{"compound": "ZnAu2Sc", "space_group": "Fm-3m", "method": "RPA@r2SCAN", "remark": "doubtful: it includes the strain energy of another functional's geometry", "formation energy from the elements [eV/atom]": -0.60}
{"compound": "Ta2Bi2O7", "space_group": "Fd-3m", "system": "lattice parameters set to Bi2Ir2O7 values", "method": "DFT (PBEsol)", "DOS within ~0.4 eV of EF [states/eV per atom]": 0.497}
{"compound": "TiZnMgO4", "space_group": "Cm", "method": "DFT (PBEsol)", "strong optical absorption onset E_onset at 10 μm⁻¹ [eV]": 3.242, "R(589 nm) [%]": 16.32, "optical constant n at 589 nm": 2.356, "imaginary refractive index (589 nm)": 0.000, "optical constant n at 193 nm": 1.811, "imaginary refractive index (193 nm)": 1.320}
{"compound": "TeOI2", "space_group": "Pmmn", "method": "DFT (LDA)", "electron band mass [m_e]": 0.35}